rVV10 gives trigonal S<sub>2</sub>Se<sub>4</sub>SnZr<sub>2</sub> (space group P3m1, #156) an arithmetic mean of the Voigt and Reuss shear moduli of 20.15 GPa, a VRH-averaged elastic modulus E of 50.86 GPa, an elastic modulus C<sub>11</sub> of 110.3 GPa, an elastic modulus C<sub>12</sub> of 26.48 GPa and an elastic modulus C<sub>13</sub> of 12.51 GPa.